At the DFT-LDA level, orthorhombic Co2Pt intermetallic in Cmcm (-1.2% [100] uniaxial strain) shows a total magnetic moment per atom of 1.26 μB/atom. According to r²SCAN, orthorhombic CoAl2SO8 in Cmmm (ε_biax = +0.8% in the (001) plane) has a total magnetic moment per atom of 0.08 μB/atom. According to r2SCAN+rVV10, tetragonal strontium lanthanum iron oxide (SrLaFe2O5) in P4/mmm has a total magnetic moment per atom of 0.96 μB/atom. At the r²SCAN level, orthorhombic MnFe4Pt3Pd4 intermetallic in Pmmm (remark: not the ground state) shows a total magnetic moment per atom of 1.61 μB/atom.